First-principles data

[ωB97X-D3(BJ)] gaseous TaCl4(OSiMe3), name: tetrachloro(trimethylsiloxo)tantalum: largest angle subtended at Ta by Cl and O = 114 degrees
[LC-ωPBE-D3(BJ)/SMD//B3LYP-D4 with no outer waters] aqueous half-reaction [Mo(OH)4(H2O)2] + H⁺ + e⁻ ⇌ [Mo(OH)3(H2O)3] (remark: the same calculation in ωB97M-V/SMD missed its lab check; the method's mean absolute error on like measurements is 0.44 V): standard-state reduction potential referenced to SHE = -0.35 V
[ωB97M-V//ωB97X-D3(BJ)] gas-phase dissociation AgMe → Ag + CH3 (remark: not checked against measurements): bond dissociation energy D_0 = 1.87 eV
[r2SCAN+rVV10//rev-vdW-DF2] *C2H4 → *CH2CH + *H on CH*-precovered Ir(111), 7.8 CH* nm⁻², A = 1.03 nm² (remark: the same calculation in rev-vdW-DF2 missed its lab check on clean surfaces' barriers): activation energy (Ea) relative to the adsorbed reactant state = 0.46 eV, reverse reaction barrier with respect to separately adsorbed products = 0.50 eV, ΔETS relative to the clean surface (gas-phase reference for both) = 0.64 eV
[HSE06 + one-dimensional multiphonon theory] alpha-quartz SiO2 (space group P3221), Mg on Si's site next to interstitial H, net spin 0 μB at charge +1 and 1 μB at charge 0, in a metastable form at charge 0 (remark: it has rearranged away from the named sites; a lower electronic state was found; one vibration describes it poorly; from an extrapolated curve; other routes probably dominate; such values missed their lab check badly, and real capture can be far faster): direct nonradiative multiphonon electron capture cross section at T = 300 K, initial charge state +1 = 2.5e-15 cm², direct nonradiative multiphonon electron capture cross section at T = 150 K, initial charge state +1 = 2.8e-15 cm², direct nonradiative multiphonon electron capture cross section at T = 450 K, initial charge state +1 = 2.9e-15 cm², electron trapping coefficient at 300 K via direct multiphonon emission, trap charge state +1 prior to capture = 4.2e-08 cm³/s, activation energy of the electron capture cross-section near 300 K, charge state +1 = 0.01 eV
[HSE06-D3(BJ)//r2SCAN+rVV10] 4H-polytype SiC, (0001) surface with bilayer steps, remaining dangling bonds terminated by H, reaction GeH4(g) → GeH3* + H* (dissociative adsorption; GeH3 goes to the C atom and H to the Si atom) at an atom of a step's edge and a top atom bonded to it (bare C and bare Si), surface supercell of 2.62 nm² (remark: r2SCAN+rVV10 missed its lab check on barriers): transition-state energy relative to the adsorbed state = 0.23 eV, ΔE‡ measured from the infinitely separated reactants = -0.37 eV, reverse activation energy = 2.33 eV
[LDA] parallel heterobilayer of SnS2 on GaS with AbbA BcA stacking, stacking written from the bottom layer up, anion sites capitalized, lattice mismatch fully accommodated by strain (remark: not checked against measurements): vertical distance between the nearest atomic planes of adjacent layers = 2.947 angstrom, electrostatic potential jump from the vacuum below to the vacuum above = -70.6 mV, interlayer C-mode frequency (rigid-layer approximation) = 18.0 cm^-1, layer-breathing mode (LBM) frequency for rigid layers = 32.3 cm^-1
[r2SCAN+rVV10] Y-doped, O-deficient tetragonal ZrO2 (P42/nmc) with Y on 6.25% of cation sites and compensating vacancies on 1.56% of O sites, cell and ions relaxed to zero stress, single Zr30Y2O63 SQS cell: smallest of the three pseudocubic lattice parameters = 5.097 angstrom, intermediate axis length of the pseudocubic unit cell = 5.103 angstrom, largest pseudocubic lattice parameter = 5.181 angstrom
[HSE06 on r2SCAN geometries] amorphous indium zinc oxide with an atomic In:Zn ratio of 1:2, In atom (neighbours O at 2.08, 2.10, 2.14, 2.20 and 2.25 Å; nearest metal Zn at 3.11 Å; 5.16 Å from the defect) at an O vacancy (charge +1; the missing O was bonded to 2 In and 2 Zn; nearest metals In at 1.7 Å, Zn at 2.2 Å, Zn at 2.5 Å, In at 2.6 Å and Zn at 2.9 Å) (remark: a learned potential made the glass; it may ionize in a larger cell; this form is never the stable one in HSE06): s contribution to the local spin moment in the PAW sphere = 0.001 electrons, l = 1 projected spin population in the atom's PAW augmentation sphere = 0.000 electrons, d component of the site-projected spin magnetisation (PAW sphere) = 0.000 electrons
[LAK + defect scattering theory] CoSi2 (space group Fm-3m), Ag on Si's site (remark: not checked against measurements): residual resistivity per atomic percent in the dilute limit = 20.1 μΩ cm per at.%
[r2SCAN+rVV10] NH2- and H-passivated Si(100)-2×1 (one of each per dimer, NH2 lining one side of the row and H the other), Si atom (bonded to 2 H and 2 Cl, and to N of the surface) of intact adsorbed SiH2Cl2, surface coverage 0.85 nm⁻² (remark: at best metastable, as a reacted form is lower): r(Si-H) = 1.48 angstrom, minimum Si–Cl bond length = 2.08 angstrom, longest Si-Cl bond distance = 2.18 angstrom, silicon–nitrogen bond distance to the surface = 2.11 angstrom, Δz above the uppermost heavy atom of the adsorbate-free surface = 0.8 angstrom
[r2SCAN ΔSCF on r2SCAN+rVV10 geometries] bare a-InGaZnO4 surface, Ga atom (bonded to 2 C, and to O of the surface) of intact adsorbed GaEt3, surface coverage 0.86 nm⁻² (remark: its lab check passed, but had no case like this; one small patch, and a learned potential made the glass; partly dissociated, with a bond stretched by over 18%; at best metastable, as a reacted form is lower): Ga 2p3/2 core-level shift with respect to the substrate line = -0.03 eV, initial-state contribution to the Ga 2p3/2 core-level shift relative to the substrate peak = 0.20 eV, final-state component of the Ga 2p3/2 CLS (referenced to the substrate line) = -0.23 eV
[ωB97M-V/SMD//B3LYP-D4 with no outer waters] aqueous conversion of [Cu(C2H3O3)(H2O)4]⁺ (octahedral, doublet, ligand bound by 1 alcohol OH and 1 carboxyl O, protonated at coordinated alcohol O) to [Cu(C2H3O3)(H2O)3]⁺ (square pyramidal, doublet, ligand bound by 1 alcohol OH and 1 carboxyl O, protonated at coordinated alcohol O), balanced by liquid water; ligand, in any protonation state: glycolate (remark: not checked against measurements): change in standard Gibbs free energy at 25 °C = 0.1 kJ mol⁻¹
[r2SCAN+rVV10] orthorhombic antipolar ZrO2 (space group No. 61, Pbca) containing magnesium on 3.12% of its cation sites and charge-balancing oxygen vacancies on 1.56% of its O sites, polar-phase (111) in-plane lattice, ε∥ = -3%, this phase in its lowest-energy epitaxial orientation, single quasirandom Zr31MgO63 supercell: mean qB(Mg) = 1.76 e, mean qB(Zr) = 2.68 e, mean qB(O) = -1.35 e
[r2SCAN+rVV10//rev-vdW-DF2] decomposition of adsorbed C2H5 to adsorbed CH3CH and adsorbed H on the silicon-terminated (10-11) face of hexagonal MoSi2 (remark: not checked against measurements): reaction energy with each species adsorbed separately = -0.14 eV
[PBEsol] HfAl (space group Cmcm), randomly distributed Al vacancies, Al-site fraction 12%, overall site fraction 6.2/100: root mean square deviation (RMSD) of atomic positions from the lattice sites = 0.11 angstrom, largest principal strain against the perfect crystal at equal volume (in any cell, uncertain by up to 2 points) = 1.5 %
[r2SCAN+rVV10] HfO2 in the antipolar Pbca structure with a cation-site Ce doping level of 37.5%, cell and ions relaxed to zero stress, single Hf20Ce12O64 SQS cell: mean qB(Ce) = 2.41 e, mean qB(Hf) = 2.73 e, mean qB(O) = -1.30 e
[r2SCAN] the Al adatom on Al-terminated C2/m CuAl(11-1), top atoms shifted to the lowest form found in the cut's own cell, cell with β = 125° (remark: not checked against measurements; another, rearranged cut of this plane is lower; this form of the face wouldn't be stable in equilibrium): effective formation energy with chemical potentials set by the stoichiometric bulk crystal at 300 °C = -0.03 eV
[r2SCAN+rVV10//rev-vdW-DF2] CH3C adsorbed on Si-terminated tetragonal WSi2(112) (remark: the same calculation in rev-vdW-DF2 missed its lab check): formation energy referenced to gas-phase CH4 and H2 = 1.50 eV
[r2SCAN+rVV10//rev-vdW-DF2] SiF(CH3)2(ads) → SiFCH3(ads) + CH3(ads) on W(110) (remark: not checked against measurements): reaction energy with each species adsorbed separately = -0.54 eV
[RPBE + harmonic transition-state theory on rescaled rev-vdW-DF2 geometries and vibrations] H diffusion toward the bulk at the Al-terminated Al3Ti(110) surface, from the most stable absorbed state of H at depth ≤ 2.15 Å to that at depth 2.15–4.3 Å, at 1.4 atoms/nm², tunneling ignored (remark: not checked against measurements): rate constant at 200 °C expressed as log₁₀(k/s⁻¹) = 11.0, rate constant at 300 °C expressed as log₁₀(k/s⁻¹) = 11.3, rate constant at 400 °C expressed as log₁₀(k/s⁻¹) = 11.6
[r2SCAN+rVV10] initially bare NiAl(110), after adsorbing 1.1 Br per nm², reaction HBr(g) → Br(surface) + 1/2 H2(g), 0.92 nm² cell (remark: this method missed its lab check): ΔEr averaged over coverage from 0 to this value = -1.40 eV
[scalar-relativistic Hartree-Fock] an isolated pair of neutral B and Sn atoms, lowest electronic state found, relative to the separate atoms (remark: not checked against measurements): energy relative to the separated atoms at R = 0.9 Å = 74.80 eV, energy relative to the separated atoms at R = 1 Å = 49.42 eV, energy relative to the separated atoms at R = 1.1 Å = 33.32 eV, energy relative to the separated atoms at R = 1.2 Å = 22.60 eV, energy relative to the separated atoms at R = 1.3 Å = 15.20 eV, energy relative to the separated atoms at R = 1.4 Å = 9.922 eV
[LAK on r2SCAN geometries] amorphous 1:3:6 indium-gallium-zinc oxide, O atom (neighbours Ga at 1.94 Å (which has 3 O), Zn at 2.00 Å (4 O), Zn at 2.01 Å (4 O), In at 2.25 Å (6 O); 2.6 Å from the defect) at an O vacancy (charge +1; the missing O was bonded to 1 Ga and 3 Zn; nearest metals Ga at 1.7 Å, Zn at 2.1 Å, Zn at 2.4 Å, Zn at 2.7 Å and Zn at 3.3 Å) (remark: a learned potential made the glass; this form is never the stable one in HSE06): s contribution to the local spin moment in the PAW sphere = 0.013 electrons, l = 1 projected spin population in the atom's PAW augmentation sphere = 0.071 electrons
[ωB97M-V//ωB97X-D3(BJ)] gaseous IrCl4, name: iridium tetrachloride: Ir 5d contribution to the orbital occupied by the extra electron at the optimized anion geometry = 64 %, Cl 3p contribution to the orbital occupied by the extra electron at the optimized anion geometry = 35 %, √⟨r²⟩ of the excess-electron orbital at the anion's equilibrium structure = 1.8 angstrom
[HISS] monoclinic ZrO2 (space group P2_1/c), Ru at the Zr position (Ru_Zr), M_tot = 3 μ_B at q = +1, M_tot = 2 μ_B at q = 0: mass-weighted structural difference ΔQ = (Σ mi ΔR_i²)^½ between charge states +1 and 0 = 1.51 amu^½ Å, largest single-atom relaxation between charge states +1 and 0 = 0.14 angstrom
[r2SCAN+rVV10] wurtzite Al0.67Sc0.33N with Be on 8.33% of the cation sites and O on 8.33% of the anion sites, stress-free, one quasi-random Al28Sc16Be4N44O4 cell: Al effective coordination number = 4.0, average bond length lav of Al = 1.898 angstrom, Sc effective coordination number = 4.1, average bond length lav of Sc = 2.074 angstrom, Be effective coordination number = 2.9, average bond length lav of Be = 1.706 angstrom
[HSE06] interstitial C near the interface of SiO2 on the polar faces of 4H-SiC, 6.1 Å into the 4H-SiC from interface 2, the C face, (000-1), of 4H-SiC against SiO2, bonded to 1 C + 2 Si at charge +2, bonded to 4 Si at charge -2 (remark: one site in one model; a lower state of another sort isn't counted; the defect moves or rebonds away from this site; this method missed its lab check): effective U for charge state 0 = 1.07 eV, effective U for charge state -1 = 0.10 eV
[r2SCAN] amorphous 1:1:2 indium-gallium-zinc oxide, Ga atom (bonded to 4 O at 1.83 to 1.89 Å) (the lower in coupling of 2 such), defect-free, melt-quenched sample 4 (remark: such values missed their lab check; a learned potential made the glass): ⁷¹Ga C_Q = -13.3 MHz, electric field gradient asymmetry parameter = 0.69
[rev-vdW-DF2] bare Ta(110) substrate, ordered monolayer of the thiol C12H26S (R-SH → RS* + ½ H2, R = dodecyl), coverage 4.35 molecules nm⁻², 1 per surface cell (remark: this kind of calculation missed its lab check; such tilts were far too large): off-normal tilt of the molecular chains = 37 degrees
[optB88-vdW//rev-vdW-DF2] bond scission of adsorbed ZnCl2 that gives ZnCl* and Cl* on cobalt (0001) (remark: this method puts whole depositions too far uphill): reaction energy with each species adsorbed separately = -0.61 eV
[transition-state theory on RPBE with PBEsol's prefactor] single ruthenium adatom on rhodium (111) subjected to 1.5% in-plane biaxial compression (remark: not checked against measurements; only a scale, as the barrier is under 3 kT): jump rate per path along the easiest diffusion direction at 400 °C = 1.7e+11 s⁻¹